First-principles data

According to r2SCAN-D4//ωB97X-D3(BJ), the reactant complex for gas-phase abstraction from RhH(CO)4 by atomic oxygen to give Rh(CO)4 and OH (triplet state) (remark: not checked against measurements) has an enthalpy at 298 K relative to the separated reactants of -60.0 kJ/mol.
At the PBE0-D3(BJ)//ωB97X-D3(BJ) level, the reactant complex of the gas-phase ligand exchange RhF6 + SiCl4 → RhClF5 + SiCl3F (quartet) (remark: not checked against measurements) shows an enthalpy at 298 K relative to the separated reactants of -31.2 kJ/mol.
According to r2SCAN-D4//ωB97X-D3(BJ), an intermediate in the gas-phase ligand metathesis NbHCl4 + BH3 → NbH2Cl3 + BH2Cl (singlet spin state, old bonds retained alongside the new) (remark: not checked against measurements) has an enthalpy at 298 K relative to the separated reactants of -78.8 kJ/mol.
According to PW6B95-D3(BJ)//ωB97X-D3(BJ), the reactant complex of the gas-phase abstraction Al(CH3CH(CH3)O)(CH3)2 + CF3 → Al(CH3C(CH3)O)(CH3)2 + CHF3 (in the doublet electronic state) (remark: not checked against measurements) has an enthalpy at 298 K relative to the separated reactants of -14.1 kJ/mol.
At the PBE0-D3(BJ)//ωB97X-D3(BJ) level, the product complex of the gas-phase ligand exchange NbF5 + Ga(CH3)3 → Nb(CH3)F4 + Ga(CH3)2F (singlet) (remark: not checked against measurements) shows an enthalpy at 298 K relative to the separated reactants of -80.2 kJ/mol.
At the PBE0-D3(BJ)//ωB97X-D3(BJ) level, the reactant complex of the gas-phase ligand exchange ScBr3 + SiH2Cl2 → ScHBr2 + SiHBrCl2 (singlet) (remark: not checked against measurements) shows an enthalpy at 298 K relative to the separated reactants of -69.1 kJ/mol.
According to PW6B95-D3(BJ)//ωB97X-D3(BJ), the reactant complex of the gas-phase abstraction Ti(N(CH3)2)2Cl2 + H → Ti(CH3NCH2)(N(CH3)2)Cl2 + H2 (in the doublet electronic state) (remark: not checked against measurements) has an enthalpy at 298 K relative to the separated reactants of -1.1 kJ/mol.
According to PBE0-D3(BJ)//ωB97X-D3(BJ), the precursor complex for the gas-phase YCl3 + SiF2 → Y(SiClF2)Cl2 insertion (calculated as a singlet) (remark: not checked against measurements) has an enthalpy at 298 K relative to the separated reactants of -113.1 kJ/mol.
According to r2SCAN-D4//ωB97X-D3(BJ), the reactant complex of the gas-phase oxidative addition Mo(EtCp)2 + Si2H6 → Mo(EtCp)2(SiH3)2 (triplet state) (remark: not checked against measurements) has an enthalpy at 298 K relative to the separated reactants of -6.7 kJ/mol.
According to PBE0-D3(BJ)//ωB97X-D3(BJ), the reactant complex of the gas-phase ligand exchange Ir(Me-amd)(CO)2 + Zn(C2H5)2 → Ir(C2H5)(CO)2 + Zn(Me-amd)(C2H5) (singlet; Me-amd: N,N'-dimethylacetamidinate) (remark: not checked against measurements) has an enthalpy at 298 K relative to the separated reactants of -41.7 kJ/mol.
At the r2SCAN-D4//ωB97X-D3(BJ) level, the reactant complex of the gas-phase ligand exchange AlF3 + Si(CH3)3(N(CH3)2) → Al(N(CH3)2)F2 + SiF(CH3)3 (singlet) (remark: not checked against measurements) shows an enthalpy at 298 K relative to the separated reactants of -188.7 kJ/mol.
At the ωB97M-V//ωB97X-D3(BJ) level, the product complex of the gas-phase reaction MoH2Cp2 + Si(OH)3(Si(OH)3) → MoH(Si(OH)3)Cp2 + SiH(OH)3 (singlet; second reactant: a molecular model of an oxygen vacancy, which is an Si-Si bond; surface modeled: silica) (remark: not checked against measurements) shows an enthalpy at 298 K relative to the separated reactants of -119.2 kJ/mol.